{"compound": "SnSi6C7", "space_group": "R3m", "method": "MS2", "remark": "doubtful: it includes the strain energy of another functional's geometry", "ΔH_f [eV/atom]": -0.03}
{"compound": "trigonal TiVI6", "space_group": "#162", "method": "PBE+D3(BJ)", "ΔH_f [eV/atom]": -0.96}
{"compound": "rhombohedral CdZn2In2O6", "space_group": "#160", "method": "DFT-PBEsol", "ΔH_f [eV/atom]": -1.42}
{"compound": "tetragonal LiBiPb2O6", "space_group": "#123", "method": "DFT-PBEsol", "remark": "doubtful: it includes the strain energy of another functional's geometry", "ΔH_f [eV/atom]": -0.91}
{"compound": "L12 FeNi3", "space_group": "#221", "method": "DFT-PBE", "ΔH_f [eV/atom]": -0.09}
{"compound": "monoclinic InSb3Se2Te4", "space_group": "#8", "method": "DFT-PBEsol", "ΔH_f [eV/atom]": -0.20}
{"compound": "rhombohedral CdMnSSe", "space_group": "#160", "method": "AM05", "remark": "doubtful: it includes the strain energy of another functional's geometry", "ΔH_f [eV/atom]": -0.39}
{"compound": "orthorhombic RuAl2", "space_group": "#59", "method": "DFT-PBEsol", "remark": "doubtful: it includes the strain energy of another functional's geometry", "ΔH_f [eV/atom]": -0.28}
{"compound": "trigonal Li2Pb2Mg2O5", "space_group": "#164", "method": "MACE-MPA-0 (machine-learned potential)", "ΔH_f [eV/atom]": -1.81}
{"compound": "Au3In2Bi", "space_group": "C2/m", "method": "DFT-PBE", "ΔH_f [eV/atom]": -0.05}
{"compound": "rhombohedral ordered OsGe0.25Si0.75", "space_group": "#146", "method": "PET-OMat-S (machine-learned potential)", "ΔH_f [eV/atom]": -0.23}
{"compound": "tetragonal LaScO3", "space_group": "#140", "method": "SevenNet-0 (machine-learned potential)", "ΔH_f [eV/atom]": -3.52}
{"compound": "monoclinic Mn2PCl", "space_group": "#8", "method": "DFT-r2SCAN", "remark": "doubtful: it includes the strain energy of another functional's geometry", "ΔH_f [eV/atom]": -0.82}
{"compound": "rhombohedral Li2TaNbO6", "space_group": "#146", "method": "MACE-MPA-0 (machine-learned potential)", "ΔH_f [eV/atom]": -2.76}
{"compound": "cubic Ru3ZnN", "space_group": "#221", "method": "PET-OMat-S (machine-learned potential)", "ΔH_f [eV/atom]": 0.12}
{"compound": "trigonal GaNO4", "space_group": "#152", "method": "MACE-MPA-0 (machine-learned potential)", "ΔH_f [eV/atom]": -0.67}